DFT results

Calculations on tetragonal Pd5Hf3(110) (space group P4/mmm) (t_film = 12.0 Å) with GGA-PBEsol yield a density of states within about 0.2 eV of the Fermi level of 0.573 states/eV per atom.